DFT results

Q: What does hybrid DFT (HSE06) give for Cd2Hg8Se3STe6 (Pm) (remark: doubtful: it includes the strain energy of another functional's geometry)?
A: The mixing energy relative to CdHg4Se2Te3 and CdHg4S2Te3 in the R3m structure is 0.701 meV/atom.